DFT results

At the RPBE level, the (111) face of cubic Mn (No. 225) (10.1 Å slab) (remark: doubtful: it includes the strain energy of another functional's geometry) shows a surface energy γ of 2.58 J m-2. At the DFT (PBEsol) level, the (112̄0) face of wurtzite BN (12.7 Å slab) shows a surface energy γ of 2.56 J m-2. According to PW91, the (112̄0) face of rhombohedral RuRh (No. 166) (8.0 Å slab) (remark: doubtful: it includes the strain energy of another functional's geometry) has a surface energy γ of 2.60 J m-2. At the DFT (PBEsol) level, the (100) face of orthorhombic MgZnO₂ (No. 65) (3.9 Å slab) shows a surface energy γ of 2.98 J m-2.